Simulation summary

At the HSE06 + SOC level, the junction between gallium arsenide and aluminum arsenide, coherently strained to (001)-oriented GaAs₀.₄₃₇₅P₀.₅₆₂₅ shows a band offset CBM(AlAs) − CBM(GaAs) of -0.252 eV, a band offset VBM(GaAs) − VBM(AlAs) of 0.614 eV, a calculated energy gap of GaAs of 1.42 eV and a calculated energy gap of AlAs of 1.78 eV. Experimentally, the interface of AlAs with GaAs has a valence band offset of 0.4 eV (GaAs's edge is the higher, GaAs-AlAs sequence; reverse sequence differs). Experimentally, the interface of GaAs with AlAs has a conduction band offset of 0.29 eV (AlAs's edge is the higher, 300 K).